DFT results

* amorphous oxide of Ga and Zn in the atomic ratio 5:1, H atom (neighbours Ga at 1.68 Å (which has 4 O), Zn at 1.76 Å (4 O); nearest O at 2.43 and 2.51 Å) at an O vacancy with one H 2.3 Å away (charge 0; as H on metal; the missing O was bonded to 3 Ga; the metals nearest to the vacant site are Ga at 1.8 Å, Ga at 2.0 Å, Ga at 2.2 Å, Ga at 3.1 Å and Zn at 3.4 Å): LAK on r2SCAN geometries (remark: not checked against measurements; a learned potential made the glass; this form is never the stable one in HSE06) isotropic ¹H HFCC 52.3 MHz, principal hyperfine parameter A_ii of ¹H (smallest in magnitude) 50.1 MHz, ¹H A-tensor principal value (middle by absolute value) 50.7 MHz, largest-magnitude principal value of the ¹H hyperfine tensor 56.0 MHz
* amorphous oxide of In and Ga in the atomic ratio 1:2, H atom (neighbours Ga at 1.56 Å (which has 3 O), Ga at 2.06 Å (4 O); nearest O at 2.38 and 2.54 Å) at an O vacancy with one H 3.7 Å away (charge 0; as H on metal; the missing O was bonded to 3 Ga; the metals nearest to the vacant site are Ga at 1.8 Å, Ga at 1.9 Å, In at 2.7 Å, Ga at 2.9 Å and Ga at 3.8 Å): DFT-r2SCAN (remark: not checked against measurements; a learned potential made the glass; this form is never the stable one in HSE06) isotropic ¹H HFCC 10.6 MHz, principal hyperfine parameter A_ii of ¹H (smallest in magnitude) 9.4 MHz, ¹H A-tensor principal value (middle by absolute value) 10.2 MHz, largest-magnitude principal value of the ¹H hyperfine tensor 12.2 MHz
* a-InGaZnO (In:Ga:Zn = 1:1:4), H atom (neighbours Ga at 1.68 Å (which has 4 O), Zn at 1.71 Å (4 O), Zn at 2.20 Å (4 O); nearest O at 2.38 and 2.41 Å) at an O vacancy holding one H (charge 0; as H on metal; the missing O was bonded to 2 Ga and 2 Zn; nearest metals Ga at 1.8 Å, Zn at 1.8 Å, Zn at 2.5 Å, Ga at 2.6 Å and Zn at 3.3 Å): HSE06 on r2SCAN geometries (remark: not checked against measurements; a learned potential made the glass; it may ionize in a larger cell; this form is never the stable one in HSE06) isotropic ¹H HFCC 6.6 MHz, principal hyperfine parameter A_ii of ¹H (smallest in magnitude) 5.4 MHz, ¹H A-tensor principal value (middle by absolute value) 5.9 MHz, largest-magnitude principal value of the ¹H hyperfine tensor 8.6 MHz
* a-InGaZnO (In:Ga:Zn = 5:1:6), H atom (neighbours Zn at 1.58 Å (which has 3 O), In at 2.00 Å (4 O); nearest O at 2.45 and 2.76 Å) at an O vacancy holding one H (charge 0; as H on metal; the missing O was bonded to 2 In and 2 Zn; nearest metals In at 1.7 Å, In at 2.1 Å, Zn at 2.5 Å, Zn at 2.7 Å and Zn at 2.9 Å): DFT-r2SCAN (remark: not checked against measurements; a learned potential made the glass; it may ionize in a larger cell; this form is never the stable one in HSE06) isotropic ¹H HFCC 69.8 MHz, principal hyperfine parameter A_ii of ¹H (smallest in magnitude) 65.7 MHz, ¹H A-tensor principal value (middle by absolute value) 66.0 MHz, largest-magnitude principal value of the ¹H hyperfine tensor 77.8 MHz
* low-density a-InGaZnO₄ (ρ = 4.75 g/cm³), H atom (neighbours Zn at 1.75 Å (which has 3 O), Zn at 1.76 Å (3 O), In at 2.33 Å (6 O); nearest O at 2.69 and 2.70 Å) at an O vacancy holding one H (charge 0; as H on metal; the missing O was bonded to 1 In and 3 Zn; nearest metals Zn at 1.8 Å, Zn at 1.9 Å, In at 2.1 Å, Zn at 2.3 Å and Zn at 3.4 Å): DFT-r2SCAN (remark: not checked against measurements; a learned potential made the glass; this form is never the stable one in HSE06) isotropic ¹H HFCC 11.9 MHz, principal hyperfine parameter A_ii of ¹H (smallest in magnitude) 10.9 MHz, ¹H A-tensor principal value (middle by absolute value) 11.3 MHz, largest-magnitude principal value of the ¹H hyperfine tensor 13.4 MHz
* amorphous oxide of In and Ga in the atomic ratio 3:1, H atom (neighbours Ga at 1.68 Å (which has 4 O), In at 1.88 Å (4 O); nearest O at 2.43 and 2.44 Å) at an O vacancy with one H 3.4 Å away (charge 0; as H on metal; the missing O was bonded to 2 In and 1 Ga; the metals nearest to the vacant site are In at 2.0 Å, In at 2.1 Å, In at 3.4 Å, In at 3.5 Å and In at 3.7 Å): LAK on r2SCAN geometries (remark: not checked against measurements; a learned potential made the glass; this form is never the stable one in HSE06) isotropic ¹H HFCC 10.1 MHz, principal hyperfine parameter A_ii of ¹H (smallest in magnitude) 8.8 MHz, ¹H A-tensor principal value (middle by absolute value) 9.0 MHz, largest-magnitude principal value of the ¹H hyperfine tensor 12.6 MHz
* amorphous oxide of Ga and Zn in the atomic ratio 1:1, H atom (neighbours Zn at 1.68 Å (which has 3 O), Zn at 1.72 Å (3 O); nearest O at 2.60 and 2.82 Å) at an O vacancy holding one H (charge 0; as H on metal; the missing O was bonded to 1 Ga and 3 Zn; nearest metals Zn at 1.9 Å, Zn at 2.1 Å, Ga at 2.1 Å, Zn at 3.0 Å and Ga at 3.3 Å): DFT-r2SCAN (remark: not checked against measurements; a learned potential made the glass; the structure isn't a minimum in HSE06; it may ionize in a larger cell; this form is never the stable one in HSE06) isotropic ¹H HFCC 14.4 MHz, principal hyperfine parameter A_ii of ¹H (smallest in magnitude) 13.1 MHz, ¹H A-tensor principal value (middle by absolute value) 13.2 MHz, largest-magnitude principal value of the ¹H hyperfine tensor 16.9 MHz
* a-InGaZnO (In:Ga:Zn = 2:1:2), H atom (neighbours Ga at 1.61 Å (which has 3 O), Zn at 1.86 Å (3 O); nearest O at 2.65 and 2.72 Å) at an O vacancy holding one H (charge 0; as H on metal; the missing O was bonded to 2 Ga and 1 Zn; nearest metals Ga at 1.7 Å, Zn at 1.9 Å, Ga at 2.3 Å, Zn at 3.0 Å and In at 3.4 Å): DFT-r2SCAN (remark: not checked against measurements; a learned potential made the glass; it may ionize in a larger cell; this form is never the stable one in HSE06) isotropic ¹H HFCC 76.2 MHz, principal hyperfine parameter A_ii of ¹H (smallest in magnitude) 71.0 MHz, ¹H A-tensor principal value (middle by absolute value) 72.6 MHz, largest-magnitude principal value of the ¹H hyperfine tensor 85.0 MHz
* amorphous In-Ga oxide (In:Ga = 1:5), H atom (neighbours Ga at 1.63 Å (which has 3 O), In at 2.36 Å (5 O); nearest O at 2.60 and 2.65 Å) at an O vacancy holding one H (charge 0; as H on metal; the missing O was bonded to 1 In and 2 Ga; nearest metals Ga at 1.8 Å, Ga at 2.2 Å, In at 2.2 Å, Ga at 2.9 Å and Ga at 3.3 Å): LAK on r2SCAN geometries (remark: not checked against measurements; a learned potential made the glass; it may ionize in a larger cell; this form is never the stable one in HSE06) isotropic ¹H HFCC 3.4 MHz, principal hyperfine parameter A_ii of ¹H (smallest in magnitude) 2.3 MHz, ¹H A-tensor principal value (middle by absolute value) 2.5 MHz, largest-magnitude principal value of the ¹H hyperfine tensor 5.5 MHz